Co(OH)3 (Cm) by r2SCAN+U+rVV10 => cell volume per atom 6.8 Å³ per atom